First-principles data

ordered HfTiGe0.5Si0.5 (P4mm) by MACE-MPA-0 (machine-learned potential) (remark: without LO-TO splitting) => highest zone-center phonon frequency 312 cm-1
HfSe2IBr (C2) by rVV10 => bulk modulus 22 GPa
ordered Mg0.5Zn0.5O (Pmc21) by r2SCAN => volume 12 Å³/atom
VBi2O5 (Cmc21) by r2SCAN => formation energy -1.8 eV/atom
ordered In0.5Ga0.5As0.5Sb0.5 (P4mm), +0.75% biaxial strain in the (001) plane by r2SCAN+SOC => volume 26 Å³/atom
PtHfSSe3 (P3m1) by HSE06+D3(BJ) => calculated band gap 0.9 eV
HfNb2Au9 (P-3m1) by r2SCAN (remark: doubtful: a missing or small moment may come from starting with too little spin, or none) => formation energy 0.1 eV/atom
ordered In2S1.5Se0.5Te (R3m) by rVV10 => lowest optical phonon at the zone centre (negative if imaginary) -101.6 cm⁻¹